Computed values

crystal	space group	method	remark	photon energy at which the direct absorption coefficient reaches 1 μm⁻¹ [eV]	calculated absorption threshold measured from the band-gap energy [eV]	photon energy at which the direct absorption coefficient reaches 10 μm⁻¹ [eV]	direct-transition absorption coefficient α(589 nm) [per μm]	photovoltaic efficiency limit of a 0.5 μm film from direct optical transitions [%]
CaHgGa₂Cl₈	R-3, rhombohedral	r²SCAN+rVV10 shifted to the HSE06 gap	-	3.51	0.14	5.76	0.00	0.9
SmGdO2Se	P3m1	r²SCAN shifted to the HSE06 gap	4f levels left out	4.00	0.84	4.57	0.00	0.2
RbSO4F	P-1	r²SCAN shifted to the HSE06 gap	-	5.34	0.12	6.54	0.00	0.0
RaCdF₄	Cmc2₁, orthorhombic	r²SCAN shifted to the HSE06 gap	-	6.73	0.90	7.37	0.00	0.0
Li₂YNpO₆	R-3, rhombohedral	r²SCAN shifted to the HSE06 gap	-	3.16	0.01	4.14	0.00	2.6
WO₂F₂ (tungsten difluoride dioxide)	Cmcm, orthorhombic	r²SCAN+rVV10 shifted to the HSE06 gap	-	5.53	1.30	5.53	0.00	0.0
Sr₂NiUO₆	P2₁/c, monoclinic	r²SCAN+U shifted to the HSE06 gap	-	4.13	0.87	4.81	0.00	0.2
EuHfO₃Cl	C2/m, monoclinic	r²SCAN shifted to the HSE06 gap	-	3.14	0.00	3.31	0.00	3.1
CuMoO₄ (copper molybdate)	P-1, triclinic	r²SCAN shifted to the HSE06 gap	-	3.55	0.12	3.61	0.00	1.0
KNiIrF₆	Imma, orthorhombic	r²SCAN+U shifted to the HSE06 gap	-	4.24	0.25	4.79	0.00	0.0
orthorhombic Y₂TiO₅	-	r²SCAN shifted to the HSE06 gap	-	5.35	0.17	5.54	0.00	0.0
C₁₈H₈F₂S₂	P2₁/c, monoclinic	r²SCAN+rVV10 shifted to the HSE06 gap	-	3.17	0.01	3.31	0.00	2.9
Ba2ZrS4	Pnma	r²SCAN+rVV10 shifted to the HSE06 gap	-	3.65	0.42	3.90	0.00	0.7
Yb₆NpO₁₂	R-3, rhombohedral	r²SCAN shifted to the HSE06 gap	-	3.66	0.02	3.86	0.00	0.7
Cs2NaCaCl5	Cmc21	r²SCAN+rVV10 shifted to the HSE06 gap	-	6.34	0.09	7.17	0.00	0.0
C₁₂H₁₂F₄O₈Zn	P-1, triclinic	r²SCAN+rVV10 shifted to the HSE06 gap	-	4.35	0.02	4.37	0.00	0.0